Simulation summary

Calculations on RuCo₂O₄ (Imma) (+2% uniaxial deformation along [010]) with HSEsol yield a theoretical band gap Eg of 0.00 eV.